First-principles data

HSEsol predicts that CrSr₂N₃ (space group P-1) (at a pressure of 6 GPa) has a calculated energy band gap of 1.84 eV.
DFT-LDA predicts that Mo₄W (space group I4/m) has a calculated energy band gap of 0.00 eV.
PBE0@PBE predicts that wurtzite ZnS (space group P63mc) has a calculated energy band gap of 3.96 eV. In the lab, it shows a band gap of 3.91 eV (2H, 2 K, gap at Gamma).
PBE+D3(BJ) gives TiSnS4 (space group Cm) a calculated energy band gap of 0.00 eV.
HSE06@PBE gives Sr₄As₂O (space group I4/mmm) a calculated energy band gap of 1.98 eV.
HSEsol gives brannerite-type cadmium metavanadate (space group C2/m) (under biaxial strain of +3% in the (010) plane) a calculated energy band gap of 3.71 eV.
HSE06@PBE gives ZnNaP (space group P4/nmm) (-1.5% [001] uniaxial strain) a calculated energy band gap of 1.64 eV.
TPSS gives marcasite-type cobalt diantimonide a calculated energy band gap of 0.00 eV. Experimentally, CoSb2 (P21/c) has a band gap of 0.17 eV (thermal gap).
DFT (PBEsol) gives hexagonal diamond silicon (space group P6₃/mmc) (+4.5% biaxial (0001) strain at constant perpendicular cell length) a calculated energy band gap of 0.30 eV. Measurements on unstrained Si (4H, P63/mmc) find an optical gap of 1.2 eV (single crystal).
DFT (PBE) gives Cd₃SeTe₂ (space group Imm2) (under biaxial strain of +0.75% in the (001) plane) a calculated energy band gap of 0.41 eV.
HSE06@PBE predicts that GaInPAs (space group Pm) has a calculated energy band gap of 1.00 eV.
HSE06@PBE gives B1 calcium sulphide a calculated energy band gap of 3.51 eV. Measurements on it find a band gap of 4.43 eV (NaCl type, single crystal, 2 K, indirect, X conduction band to Γ valence band).
r2SCAN+rVV10 gives TiZrHfN₃ (space group Imm2) a calculated energy band gap of 0.00 eV.
GW (G0W0 from PBE) predicts that pyrite-type RuS2 (space group Pa-3) has a calculated energy band gap of 0.53 eV. Experimentally, RuS2 (Pa-3) has a band gap of 1.25 eV (pyrite, n-type).
HSE06@PBE gives Ga₆In₂Se₅S₃ (space group P3m1) (at a pressure of 1.5 GPa) a calculated energy band gap of 1.50 eV.
DFT (PBE) predicts that InGaSb₂ (space group P3m1) (under biaxial strain of -1% in the (0001) plane) has a calculated energy band gap of 0.00 eV. Experiment gives unstrained Ga0.5In0.5Sb (alloy, F-43m) a band gap of 0.34 eV.
revPBE predicts that Ba2SiN2Cl2 (space group C2/m) (at 2 GPa) has a calculated energy band gap of 2.81 eV.
HSE06@PBE predicts that Ba₃S₂Se (space group P-6m2) has a calculated energy band gap of 2.94 eV.
DFT-LDA gives spinel V₂LiO₄ (under biaxial strain of +1.5% in the (001) plane) a calculated energy band gap of 0.00 eV.
LAK predicts that WTiN₂ (space group P4/mmm) has a calculated energy band gap of 0.00 eV.
DFT (PBEsol) predicts that CdHgZnS3 (space group P3m1) has a calculated energy band gap of 0.47 eV.
DFT (PBE) predicts that Mo₅TaN₆ (space group C2/m) (-2.4% [010] uniaxial strain) has a calculated energy band gap of 0.00 eV.
r2SCAN meta-GGA gives SiTi (space group Fm-3m) a calculated energy band gap of 0.00 eV. In experiments on SiTi (Pnma), the band gap is 0 eV (metallic, no gap).
r2SCAN meta-GGA gives InTi (space group P4/mmm) a calculated energy band gap of 0.00 eV.